Computed values

Calculations on Nb4TaTi3 (space group Immm) with DFT-r2SCAN yield a bulk modulus B_0 of 147 GPa.
Calculations on ReLa4Br5 (space group C2/m) with r²SCAN+rVV10 yield a maximum ρλ over the transport axes of 866 ×10⁻¹⁶ Ω m².
With DFT-r2SCAN, we obtain for CuZr2Sc (space group P4mm) a net magnetization of 0.098 T and a spin polarization P at the Fermi energy of 6 %.
With r²SCAN+rVV10, we obtain for Zn3AsAt3 (space group Pm) an average partial charge on zinc by Bader partitioning of 0.61 e, an average partial charge on arsenic by Bader partitioning of -0.75 e and an average partial charge on astatine by Bader partitioning of -0.37 e.
Calculations on BaSrSiSe4 (space group P21/m) with r²SCAN+rVV10 yield an enthalpy of formation of -1.68 eV atom⁻¹.
Calculations on beta-V2N (space group P-31m) with DFT-r2SCAN yield a plasma energy ħω_p of 3.50 eV, a square root of the mean-square Fermi velocity of 3.03 ×10⁵ m/s, a resistivity–mean free path product (ρλ) of 12.7 ×10⁻¹⁶ Ω m², a minimum unscreened plasma frequency of 3.25 eV, a largest principal plasma frequency of 3.95 eV and a product of resistivity and electron mean free path along the most favourable axis of 9.98 ×10⁻¹⁶ Ω m².
Calculations on Cd2PbSb2 (space group P-3m1) with r²SCAN+rVV10 yield an E_above_hull of 0.0 meV per atom, a cohesion energy of 2.36 eV atom⁻¹, a mass density of 7.70 g/cc and a SOC-corrected formation energy of -0.060 eV atom⁻¹.
Calculations on Cu2BaGe2 (space group I4/mmm) with DFT-r2SCAN yield a bare intraband plasma frequency ħω_p of 5.18 eV, a minimum Drude plasma frequency over polarization directions of 4.98 eV, a lowest plasmon energy of 10.57 eV, an opaque-surface solar absorptance α_sol of 46 %, a VLT (10 nm film) of 29 % and a width of the photon-energy range with hyperbolic dispersion of 0.00 eV.
Calculations on Ru2FeTa3 (space group Cmmm) with DFT-r2SCAN yield a Fe-site V_zz of -3.57 ×10²¹ V/m², a Fe-site field-gradient asymmetry parameter of 0.10, a Ru-site V_zz of 1.90 ×10²¹ V/m², a Ru-site field-gradient asymmetry parameter of 0.45, a Ru quadrupolar coupling constant C_Q (absolute value) of 21.2 MHz and a max. NQR freq. (Ru) of 6.13 MHz.
Calculations on AlYLa2C (space group P4/mmm) with DFT-r2SCAN yield a bare intraband plasma frequency ħω_p of 1.65 eV, a lowest plasmon energy of 12.02 eV, an opaque-surface solar absorptance α_sol of 50 %, a VLT (10 nm film) of 26 %, a width of the photon-energy range with hyperbolic dispersion of 0.00 eV and an interband ε_2 averaged over 800–2500 nm of 24.
Calculations on CuNi2Fe (space group Pmmm) with DFT-r2SCAN yield a bare intraband plasma frequency ħω_p of 6.64 eV, a minimum Drude plasma frequency over polarization directions of 5.88 eV, a lowest plasmon energy of 11.44 eV, a plasmonic quality factor −ε_1/ε_2 at 633 nm of 0.27, an opaque-surface solar absorptance α_sol of 32 % and a VLT (10 nm film) of 18 %.
With r²SCAN+rVV10, we obtain for Ga2TlCsCl8 (space group R-3) a conduction-band density-of-states effective mass of 0.60 m_0, a conduction-band effective DOS at 300 K of 1.2e+19 cm⁻³, an energy of the next conduction band above the lowest one of 0.68 eV, an effective hole mass of 4.4 m_0, a density of states effective mass of holes of 11 m_0 and an effective valence band density of states (300 K) of 9.2e+20 cm⁻³.